Calculated properties

Task: estimate the HSE06 ΔSCF on r²SCAN+rVV10 geometries result for a surface Ga atom (bonded to 3 O, and to Cl of the adsorbate; 0.1 Å above the adsorbate-free surface's top heavy atom; Ga-O 1.82 to 1.91 Å, Ga-adsorbate Cl 2.22 Å) beside reacted HfCl4 (split into Cl3Hf (on Ga and O) and Cl (on Ga)) on beta-Ga2O3 (010) (clean surface) (coverage = 0.73/nm2) (remark: its lab check passed, but had no case like this; the surface is metastable, as it has a lower form; its calibration, in a metal, may not carry over; other products may be lower).
Answer: Ga 2p3/2 binding energy (referenced to the vacuum level of the adsorbate-free surface, calibrated to one measured line) 1123.91 eV